{"compound": "Pd5Au2Cu", "space_group": "Pbam", "method": "r2SCAN meta-GGA", "cell parameter a [Å]": 5.589, "b-axis lattice constant [Å]": 11.15, "lattice constant c [Å]": 3.891}
{"compound": "rhombohedral HfZr3MoC5", "space_group": "#160", "system": "fluorine substitutional on carbon (site 3 of 5), 1 of 15 replaced", "method": "r2SCAN meta-GGA", "cell parameter a [Å]": 3.284, "lattice constant c [Å]": 39.85, "average distance from the impurity site to the 6 nearest atoms [Å]": 2.494, "relative change in volume per atom [%]": 0.723}
{"compound": "tetragonal La8Ge5Bi", "space_group": "#82", "system": "tin substitutional on germanium (site 1 of 2), 1 of 10 replaced", "method": "r2SCAN meta-GGA", "cell parameter a [Å]": 9.541, "lattice constant c [Å]": 9.483, "average distance from the impurity site to the 8 nearest atoms [Å]": 3.340, "relative change in volume per atom [%]": 1.320}
{"compound": "rhombohedral SrIrZnSn", "space_group": "#160", "system": "lead substitutional on tin, 1 of 8 replaced", "method": "r2SCAN meta-GGA", "cell parameter a [Å]": 4.445, "lattice constant c [Å]": 16.97, "average distance from the impurity site to the 6 nearest atoms [Å]": 2.860, "relative change in volume per atom [%]": 0.226}
{"compound": "fergusonite CaMoO4", "method": "HSE06 hybrid DFT", "cell parameter a [Å]": 5.240, "lattice constant c [Å]": 11.46}
{"compound": "rhombohedral La2AsSb", "space_group": "#166", "system": "phosphorus substitutional on antimony, 1 of 7 replaced", "method": "r2SCAN meta-GGA", "cell parameter a [Å]": 4.480, "lattice constant c [Å]": 22.03, "average distance from the impurity site to the 6 nearest atoms [Å]": 3.117, "relative change in volume per atom [%]": -1.558}
{"compound": "tetragonal ZrSiO4", "space_group": "#141", "system": "lithium substitutional on silicon, 1 of 6 replaced", "method": "r2SCAN meta-GGA", "cell parameter a [Å]": 6.634, "lattice constant c [Å]": 6.078, "average distance from the impurity site to the 4 nearest atoms [Å]": 1.768, "relative change in volume per atom [%]": 1.718}
{"compound": "rhombohedral V3Mo3Si2", "space_group": "#155", "method": "r2SCAN meta-GGA", "cell parameter a [Å]": 6.753, "lattice constant c [Å]": 8.271}
{"compound": "trigonal Co2NiCu3", "space_group": "#156", "method": "DFT (PBEsol)", "cell parameter a [Å]": 2.469, "lattice constant c [Å]": 12.35, "density [g/cm³]": 9.352, "nearest-neighbor distance averaged over all atoms [Å]": 2.453, "shortest nearest-neighbor distance [Å]": 2.419}
{"compound": "hexagonal GdNiP", "space_group": "#194", "system": "aluminum substitutional on nickel, 1 of 12 replaced", "method": "DFT (PBEsol)", "cell parameter a [Å]": 3.884, "lattice constant c [Å]": 15.55, "average distance from the impurity site to the 3 nearest atoms [Å]": 2.331, "relative change in volume per atom [%]": 1.205}
{"compound": "cubic Au7Bi", "space_group": "#225", "system": "tin substitutional on bismuth, 1 of 4 replaced", "method": "r2SCAN meta-GGA", "cell parameter a [Å]": 8.438, "average distance from the impurity site to the 12 nearest atoms [Å]": 2.934, "relative change in volume per atom [%]": -1.080}
{"compound": "tetragonal Ru5Sn7", "space_group": "#107", "method": "r2SCAN meta-GGA", "cell parameter a [Å]": 8.597, "lattice constant c [Å]": 6.356}
{"compound": "spinel Mg2VO4", "system": "nickel substitutional on vanadium, 1 of 4 replaced", "method": "DFT (PBEsol)", "cell parameter a [Å]": 8.341, "average distance from the impurity site to the 4 nearest atoms [Å]": 1.925, "relative change in volume per atom [%]": 0.476}
{"compound": "monoclinic Sr3Cu2Ga7", "space_group": "#12", "method": "r2SCAN meta-GGA", "cell parameter a [Å]": 9.813, "b-axis lattice constant [Å]": 5.669, "lattice constant c [Å]": 9.269}
{"compound": "triclinic Ti3Se", "space_group": "#1", "method": "r2SCAN meta-GGA", "cell parameter a [Å]": 5.025, "b-axis lattice constant [Å]": 7.615, "lattice constant c [Å]": 7.616}
{"compound": "Co3PtAl4", "space_group": "P4/mmm", "system": "Ge substituting for Al, 1 in 16", "method": "r2SCAN meta-GGA", "cell parameter a [Å]": 3.955, "lattice constant c [Å]": 6.195, "average distance from the impurity site to the 13 nearest atoms [Å]": 2.628, "relative change in volume per atom [%]": 0.278}
{"compound": "tetragonal SrCuSi3", "space_group": "#107", "method": "r2SCAN meta-GGA", "cell parameter a [Å]": 4.258, "lattice constant c [Å]": 9.868}
{"compound": "hexagonal Ti5Sn3", "space_group": "#193", "system": "gold substitutional on tin, 1 of 12 replaced", "method": "r2SCAN meta-GGA", "cell parameter a [Å]": 8.020, "lattice constant c [Å]": 5.412, "average distance from the impurity site to the 11 nearest atoms [Å]": 2.869, "relative change in volume per atom [%]": -0.803}
{"compound": "hexagonal Yb7Au3", "space_group": "#186", "system": "lanthanum substitutional on ytterbium (site 1 of 3), 1 of 28 replaced", "method": "r2SCAN meta-GGA", "cell parameter a [Å]": 10.17, "lattice constant c [Å]": 6.397, "average distance from the impurity site to the 3 nearest atoms [Å]": 3.029, "relative change in volume per atom [%]": 0.845}
{"compound": "tetragonal Ba2Ti5O9", "space_group": "#123", "system": "strontium substitutional on barium, 1 of 4 replaced", "method": "r2SCAN meta-GGA", "cell parameter a [Å]": 3.991, "lattice constant c [Å]": 12.21, "average distance from the impurity site to the 12 nearest atoms [Å]": 2.815, "relative change in volume per atom [%]": -0.980}
{"compound": "tetragonal MgPt8", "space_group": "#139", "system": "silver substitutional on platinum (next to 1 Mg and 11 Pt), 1 of 24 replaced", "method": "r2SCAN meta-GGA", "cell parameter a [Å]": 8.341, "lattice constant c [Å]": 3.955, "average distance from the impurity site to the 12 nearest atoms [Å]": 2.800, "relative change in volume per atom [%]": 0.466}
{"compound": "L12 TaIr3", "space_group": "#221", "system": "palladium substitutional on iridium, 1 of 24 replaced", "method": "r2SCAN meta-GGA", "cell parameter a [Å]": 3.899, "average distance from the impurity site to the 12 nearest atoms [Å]": 2.769, "relative change in volume per atom [%]": 0.090}
{"compound": "monoclinic Mg3Zn4O7", "space_group": "#5", "system": "nitrogen substitutional on oxygen (site 3 of 4), 1 of 14 replaced", "method": "r2SCAN meta-GGA", "cell parameter a [Å]": 10.22, "b-axis lattice constant [Å]": 4.545, "lattice constant c [Å]": 7.242, "average distance from the impurity site to the 4 nearest atoms [Å]": 2.008, "relative change in volume per atom [%]": 0.717}
{"compound": "monoclinic La2AlSi", "space_group": "#11", "method": "r2SCAN meta-GGA", "cell parameter a [Å]": 6.238, "b-axis lattice constant [Å]": 4.134, "lattice constant c [Å]": 9.046, "density [g/cm³]": 4.986, "nearest-neighbor distance averaged over all atoms [Å]": 2.886, "interaxial angle β in the conventional cell [deg]": 108.1}
{"compound": "tetragonal Cu2AsO4", "space_group": "#141", "method": "r2SCAN meta-GGA", "cell parameter a [Å]": 5.622, "lattice constant c [Å]": 10.06}
{"compound": "cubic Y3Cu3Sb4", "space_group": "#220", "system": "sulfur substitutional on antimony, 1 of 16 replaced", "method": "r2SCAN meta-GGA", "cell parameter a [Å]": 9.541, "average distance from the impurity site to the 3 nearest atoms [Å]": 2.504, "relative change in volume per atom [%]": -0.820}
{"compound": "tetragonal Y4BiTe3", "space_group": "#139", "method": "r2SCAN meta-GGA", "cell parameter a [Å]": 6.202, "lattice constant c [Å]": 12.42}
{"compound": "Ag3PSe4", "space_group": "Pmn21", "system": "Ni substituting for Ag (site 2 of 2), 1 in 12", "method": "r2SCAN meta-GGA", "cell parameter a [Å]": 7.967, "b-axis lattice constant [Å]": 7.236, "lattice constant c [Å]": 6.631, "average distance from the impurity site to the 6 nearest atoms [Å]": 2.719, "relative change in volume per atom [%]": -2.029}
{"compound": "tetragonal Na2CdTiO4", "space_group": "#82", "method": "r2SCAN meta-GGA", "cell parameter a [Å]": 5.097, "lattice constant c [Å]": 9.226}
{"compound": "orthorhombic Cu2GeS3", "space_group": "#44", "method": "r2SCAN meta-GGA", "cell parameter a [Å]": 3.747, "b-axis lattice constant [Å]": 11.11, "lattice constant c [Å]": 5.278}
{"compound": "hexagonal UPt4B", "space_group": "#191", "method": "DFT (PBEsol)", "cell parameter a [Å]": 5.351, "lattice constant c [Å]": 7.657}
{"compound": "cubic La3Au3Bi4", "space_group": "#220", "system": "cadmium substitutional on gold, 1 of 12 replaced", "method": "r2SCAN meta-GGA", "cell parameter a [Å]": 10.42, "average distance from the impurity site to the 8 nearest atoms [Å]": 3.123, "relative change in volume per atom [%]": 0.799}